r2SCAN+rVV10 gives CrAlCoBSe6 (space group P-1, no. 2) (remark: the magnetic order is undecided) a net magnetic moment of 0.29 μB per atom. r²SCAN predicts that InMnPd2 (space group Pmma, no. 51) has a net magnetic moment of 0.00 μB per atom. r²SCAN gives CuYO3 (space group P63cm, no. 185) a net magnetic moment of 0.00 μB per atom. HSE06 predicts that LaRhO3 (space group Pnma) has a net magnetic moment of 0.00 μB per atom. r²SCAN predicts that AgCs2Sb (space group Cmcm, no. 63) has a net magnetic moment of 0.00 μB per atom. r²SCAN gives Be2IrO4 (space group I-42d) a net magnetic moment of 0.00 μB per atom. r²SCAN gives U7N12 (space group R-3, no. 148) a net magnetic moment of 0.32 μB per atom. MS2 predicts that Nb2HfS2 (space group I4mm, no. 107) has a net magnetic moment of 0.00 μB per atom. r²SCAN gives Mg3SbN (space group Pm-3m) a net magnetic moment of 0.00 μB per atom. r²SCAN predicts that Re3B (space group R-3c, no. 167) has a net magnetic moment of 0.00 μB per atom. B3LYP gives Ta3N3SeS2 (space group Pmmn) a net magnetic moment of 0.00 μB per atom. r²SCAN predicts that Cu4O (space group C2/c) has a net magnetic moment of 0.00 μB per atom.